First-principles data

compound & symmetry & functional & effective mass of electrons [m₀] \\
\hline
NaAuUSe3 & Cmcm & r²SCAN+rVV10 & 3.20 \\